Task: estimate the r2SCAN+rVV10 result for SrCaAg2Bi2 (space group P-3m1, no. 164).
Answer: fraction of incident sunlight absorbed by an opaque specimen 53 %, T_vis of a 10 nm film 14 %, width of the photon-energy range with hyperbolic dispersion 0.00 eV and average interband contribution to Im(ε) in the 800–2500 nm range 6.2

Q: What does r2SCAN+U give for Li4Ni3Co3Sn2O16 (space group Cm, no. 8)?
A: The net magnetic moment μ is 0.1 μB per atom.

Q: What does DFT (r2SCAN) give for SrMg14NiO16 (space group Pmmm, no. 47)?
A: The mean-field critical temperature is 250 K, the Curie–Weiss temperature is -233 K, the width of the magnon spectrum is 69 meV and the fastest spin-wave speed is 45 km/s.

Task: estimate the r2SCAN+rVV10 result for C5H7N5O2S (space group P2_1/c, no. 14).
Answer: EFG tensor eigenvalue V_zz for S -6.42 ×10²¹ V/m², asymmetry parameter η of the S EFG tensor 0.56, magnitude of the S quadrupole coupling constant 10.8 MHz and S NQR frequency ν_NQR (highest line) 5.66 MHz

Q: What does DFT (r2SCAN) give for CeNi2Sb2 (space group P4/nmm, no. 129)?
A: The 5s orbital population per Sb atom (occupied states) is 1.6, the mean energy of the filled antimony 5s states measured from the Fermi level is -10.09 eV, the 5p orbital population per Sb atom (occupied states) is 3.5 and the mean energy of the filled antimony 5p states measured from the Fermi level is -3.82 eV.

Task: estimate the r2SCAN+rVV10 result for Rb2Ca3Br8 (space group C2/m).
Answer: hole eff. mass (b direction) 3.3 m_e and hole effective mass along the c axis 9.0 m_e

Task: estimate the DFT (r2SCAN) result for Y2Al3 (space group Immm, no. 71).
Answer: average Bader charge of Y 1.46 e and average Bader charge of Al -0.97 e

Q: What does DFT (r2SCAN) give for Sb-121 Moessbauer spectrometry of Sc2Pd9Sb (space group P4/mmm, no. 123)?
A: The Sb IS vs. InSb is 0.37 mm/s, the nuclear quadrupole coupling constant of antimony is -1.12 mm/s, the EFG tensor eigenvalue V_zz for Sb is 2.56 ×10²¹ V/m² and the asymmetry parameter η of the Sb EFG tensor is 0.00.